DFT results

HISS predicts that Ta_Al point defect close to the interface of amorphous Al2O3 on amorphous InGaZnO4 (within a-Al2O3, 0.4 Å beyond interface 2, first shell of 4 O) (remark: one site in one model; shallow levels aren't counted; includes a wider rearrangement of the stack) has a stable charge state q for any EF in the a-InGaZnO4 gap of 2 e.
HISS gives oxygen-vacancy–sulfur complex near the interface of an amorphous HfO2 film on amorphous InGaZnO4 (a-HfO2 side of interface 1, d = 5.7 Å) (remark: one site in one model; shallow levels aren't counted; the passivant doesn't stay bonded at the defect; includes a wider rearrangement of the stack; a more oxidized form may be more stable) a stable charge state q for any EF in the a-InGaZnO4 gap of 6 e.